When TaFeP (Pnma) is calculated with r²SCAN, the density of states at the Fermi energy is 0.23 per eV per atom.